According to harmonic transition-state theory on r²SCAN+rVV10//rev-vdW-DF2, the reaction Ru(PhEt)(chd)* → Ru(cyclo[C(CHCH3)CHCHCHCHCH])(chd)* + H* on Ru(0001) precovered with 7.5 O per nm² (1.59 nm² cell, PhEt: ethylbenzene, chd: 1,3-cyclohexadiene) (remark: the same calculation in rev-vdW-DF2 missed its lab check on clean surfaces' barriers; may be too fast, as any rise to the separated fragments isn't counted) has a log10(k1/s⁻¹), forward step, T = 200 °C of 9.9, a log10(k1/s⁻¹), forward step, T = 300 °C of 10.4 and a log10(k1/s⁻¹), forward step, T = 400 °C of 10.8.